DFT results

crystal  symmetry  theory  remark  energy of mixing from PtCuTe2 and PtCuS2 in the P4/mmm structure [meV/atom]
ordered PtCuTe1.5S0.5  I4/mmm  SevenNet-l3i5 (machine-learned potential)  doubtful: the cell and its end members may not have kept one structure  42.80